HISS predicts that oxygen vacancy near the a-Al₂O₃/a-InGaZnO₄ interface (a-Al₂O₃ side, 0.4 Å from interface 2, local coordination 2 Al + 2 In, Fermi level at the valence band maximum of a-InGaZnO₄, O₂ molecule reference) (remark: one site in one model; not checked against measurements) has an E_f (q = +1) of 2.20 eV and an E_f (q = 0) of 5.28 eV. HSE06-D3(BJ)//r2SCAN+rVV10 gives the reaction SiMe3(NMe2) → SiMe3* + NMe2* (dissociative adsorption) on clean (10-10) facet of wurtzite-phase ZnO (1.34 nm² simulation cell) (remark: not checked against measurements; a structure isn't fully relaxed; charge probably enters the slab's conduction band, so it's sensitive to the k-mesh and method) an E_rxn (product vs. separated reactants) of -1.43 eV. ωB97M-V//r2SCAN+rVV10 predicts that trimethylaluminium adsorbed on a full inhibitor layer of (dimethylamino)trimethylsilane (bound by SiMe3(NMe2) + H* → SiC3H9* + C2H7N; 2.8 per nm²), less one molecule per cell, on OH-terminated amorphous SiO₂ (4.1 OH nm⁻²) (1.45 nm² periodic slab model) (remark: not checked against measurements; one patch of a glass that a learned potential made; the slab has a lower form) has an adsorption energy for molecular (undissociated) adsorption, negative if favourable of -0.97 eV. transition-state theory on ωB97M(2)//PBE0-D3(BJ) gives the gas-phase reaction NiCp2 + NH3 → NiCp(NH2) + CpH (remark: not checked against measurements; the barrier from the reactants' complex may be much higher) a log10 of the pseudo-first-order rate constant in s⁻¹ at 100 Pa of co-reactant and 200 °C of -15.3, a log10 of the pseudo-first-order rate constant in s⁻¹ at 100 Pa of co-reactant and 300 °C of -12.0 and a log10 of the pseudo-first-order rate constant in s⁻¹ at 100 Pa of co-reactant and 400 °C of -9.7.